1. BaIn₂Al₂ intermetallic (I4/mmm, tetragonal), (1 1 0)-oriented surface: DFT-r2SCAN surface energy γ 0.76 J m⁻²
2. zincospiroffite (O₈Te₃Zn₂), temperature: 300, mass of: Zn, mass: 24.3: Boltzmann equation in r2SCAN, with Zn's mass set to 24.3 wave-like tunneling fraction of the lattice thermal conductivity at 300 K from the Boltzmann transport equation in r2SCAN with the mass of one element altered 23.95 %, relative weight of four-phonon processes in the scattering of heat-conducting phonons at 300 K after changing the mass of one atomic species (r2SCAN Boltzmann transport) 14.9 %, phonon mean free path at 50% cumulative lattice thermal conductivity at 300 K (BTE, r2SCAN, one element's mass changed) 13.8 nm, r2SCAN phonon thermal conductivity in the a direction at 300 K from Boltzmann transport theory with one element's mass artificially altered 2.19 W/m-K, κ_l,b (300 K, BTE, r2SCAN, mass substitution on one element) 1.84 W/m-K, c-axis lattice thermal conductivity at 300 K from the Boltzmann transport equation in r2SCAN with the atomic mass of one element altered 2.28 W/m-K
3. MgO₄Te (P2₁/c, monoclinic), temperature: 900, bands: hse06, carriers: holes, doping: 19: AMSET without the carriers' screening of phonons (r2SCAN's bands fitted to HSE06's, with spin-orbit coupling) AMSET thermopower at 900 K for 10¹⁹ cm⁻³ hole doping 511 uV/K, peak thermoelectric power factor (PF) for holes calculated with AMSET at 900 K 2.0 μW/(cm K²), maximum p-type power factor along the best axis at 900 K from AMSET 3.8 μW/(cm K²), thermoelectric power factor (PF) anisotropy ratio, best/worst axis, with hole doping optimized for the best axis (AMSET, T = 900 K) 4.6, peak p-type ZT at 900 K with an assumed lattice thermal conductivity 0.16
4. GePSc₂ (Cmcm, orthorhombic): Boltzmann equation in r2SCAN relative coherence contribution to the lattice thermal conductivity at 300 K (BTE, r2SCAN) 1.21 %, r2SCAN BTE mode-averaged phonon linewidth normalized by frequency at 300 K 0.57 %
5. BiLiO₆Si₂ (C2/c, monoclinic): DFT-r2SCAN modulus of rigidity (G) 49 GPa, Young's modulus 122 GPa
6. silver magnesium gallium selenide (AgMgGaSe₃) (Cc, monoclinic): r2SCAN+rVV10 ρ 4.85 g/cm³, energy relative to competing phases 26 meV/atom, crystal binding energy relative to isolated atoms 3.48 eV per atom
7. Hf₄Ni₃Rh intermetallic (Pmm2, orthorhombic): r2SCAN, from the Fermi surface mean free-carrier plasma frequency ω_pl 3.47 eV
8. potassium magnesium beryllium fluoride (K₂Mg₂Be₃F₁₂) (P2₁3, cubic): DFT-r2SCAN ρ 2.65 g/cm³, energy relative to competing phases 1 meV/atom, crystal binding energy relative to isolated atoms 4.98 eV per atom
9. Li₂CoIn₈ intermetallic (P4/mmm, tetragonal), (1 1 3)-oriented surface: DFT-r2SCAN surface energy γ 0.55 J m⁻²
10. copper indium tin selenide (CuInSnSe₄) (I4̄, tetragonal), temperature: 300: Boltzmann equation in PET-MAD, on a structure that the potential relaxed and DFT didn't wave-like tunneling fraction of κ_L at 300 K from the Boltzmann transport equation with a machine learning potential 1.10 %, relative contribution of four-phonon processes to the scattering of heat-carrying modes at 300 K, from the Boltzmann transport equation with a machine-learned potential 14.3 %, phonon mean free path at which the normalized cumulative κ_L reaches 0.5 (BTE with an MLFF, T = 300 K) 80.1 nm, lattice thermal conductivity along the a axis at 300 K from the Boltzmann transport equation with a machine learning interatomic potential 3.87 W/m-K, κ_ph,b (300 K, MLIP + BTE) 3.87 W/m-K, lattice thermal conductivity κ_L in the c direction at 300 K from the phonon BTE with a machine learning interatomic potential 5.75 W/m-K
11. Ba₂I₂Te (0001) surface (R3̄m, rhombohedral): r2SCAN+rVV10 surface energy γ 0.07 J m⁻²
12. lead praseodymium selenide (PbPr₂Se₄) (I4̄2d, tetragonal): DFT-HSE06 (remark: 4f levels left out) calculated lowest direct bandgap 2.41 eV, calculated energy gap including spin-orbit interaction 2.05 eV
13. Mn₂Ga₃ intermetallic (P4/m, tetragonal): r2SCAN+DMFT at 600 K with a fixed double counting relative change in resistivity for a tenfold reduction in the assumed scattering rate 0.00 %, paramagnetic-state power factor at 600 K from dynamical mean-field theory 0.0 μW/(cm K²), paramagnetic DMFT electronic thermal conductivity at 600 K 7.9 W/m-K
14. Al2SbP (I-42d): DFT-HSE06 calculated lowest direct bandgap 1.81 eV
15. Al₂SeTe₂ (Imm2, orthorhombic): DFT-HSE06 calculated band gap 2.70 eV
16. Nb₂S₁₀Sb (P2₁2₁2, orthorhombic): r2SCAN+D4 average volume per atom 27.9 Å³ per atom
17. CaCuIn₂ intermetallic (Cmcm, orthorhombic), (0 4 1)-oriented surface: DFT-PBEsol surface energy γ 0.85 J m⁻²
18. barium cadmium sulfide (BaCdS₂) (Pnma, orthorhombic): DFT-HSE06 calculated band gap 2.66 eV
19. zinc scandium sulfide (ZnSc₂S₄) (Fd3̄m, cubic): r2SCAN+rVV10 net magnetization 0.00 μB per atom
20. Pa₂Pd₂Sn intermetallic (P4/mbm, tetragonal): DFT-r2SCAN average volume per atom 22.1 Å³ per atom
21. tsumoite (bismuth monotelluride), (0001)-oriented surface: DFT-PBEsol electron work function 4.61 eV
22. chalcopyrite silver gallium disulfide: DFT-r2SCAN clamped-ion permittivity ε_∞ computed with the r2SCAN functional 6.22; vs experiment: electronic permittivity = 5.7 (chalcopyrite)
23. yavapaiite-type BaO₈P₂Sn (1 0 1) surface: r2SCAN+rVV10 surface energy γ 0.89 J m⁻²
24. tetragonal diplatinum silicide: Eliashberg theory (on r2SCAN's linear response, with PBEsol's spin-orbit correction) linear specific heat coefficient γ_el (r2SCAN, incl. any SOC correction) 2.25 mJ/(mol K²), anisotropic Migdal–Eliashberg critical temperature T_c (r²SCAN, SOC-corrected where applicable) 0.3 K, r2SCAN electron-phonon coupling constant λ including any spin-orbit correction 0.27, T_c from the isotropic Eliashberg equations using r2SCAN with any SOC correction applied 0.0 K, λ × mean-squared phonon energy 117 meV², logarithmic average phonon frequency ω_log in r2SCAN, including any spin-orbit correction 11.9 meV
25. ordered Sn₀.₅Ge₀.₅O₂ (I4̄, tetragonal): DFT-HSE06 calculated lowest direct bandgap 4.76 eV
26. ordered In₀.₇₅Al₀.₂₅P (1 0 2) surface (I4̄2m, tetragonal): DFT-r2SCAN surface energy γ 0.80 J m⁻²
27. manganese tin oxide (MnSn₂O₆) (Pbcn, orthorhombic): DFT-r2SCAN (remark: the magnetic order is undecided) largest atom-resolved magnetic moment 2.48 Bohr magnetons, saturation magnetic polarisation J_s 0.36 T, energy advantage of parallel spin alignment over the best alternative arrangement -3 meV per magnetic atom
28. 4H-stannic selenide: HSE06+D3 formation energy from the elements -0.45 eV per atom; vs experiment: SnSe2 (P-3m1): formation enthalpy = -125 kJ/mol, or -0.432 eV/atom (298 K)
29. Cu₃Se₂Te₂V (Cmm2, orthorhombic), temperature: 300, mass of: V, mass: 180.9: Boltzmann equation in r2SCAN+rVV10, with V's mass set to 180.9 r2SCAN Boltzmann-transport lattice thermal conductivity κ_lat at 300 K, averaged over x, y and z, with the mass of one element artificially changed 5.85 W/m-K, largest principal value of the r2SCAN BTE lattice thermal conductivity tensor at 300 K with the mass of one element artificially altered 6.24 W/m-K, smallest principal component of the lattice thermal conductivity tensor at 300 K from the Boltzmann transport equation with r²SCAN and a modified mass for one element 5.50 W/m-K, lattice thermal conductivity anisotropy κ_max/κ_min at 300 K with one element's mass changed (BTE, r2SCAN) 1.13, mean phonon thermal conductivity of the isotopically pure crystal at 300 K from the Boltzmann transport equation in r2SCAN, with the mass of one element altered 5.92 W/m-K, mean phonon Γ/ω at 300 K (r2SCAN BTE, atomic mass of one species altered) 1.14 %
30. Cu₂MgSiTe₄ (I4̄2m, tetragonal): DD-r2SCANH with spin-orbit coupling calculated band gap 1.42 eV
31. Bi3In3Se8 (R-3m): r2SCAN+rVV10 modulus of rigidity (G) 9 GPa, Young's modulus 25 GPa
32. La4Ga2O9 (P21/c): DFT-HSE06 calculated band gap 5.37 eV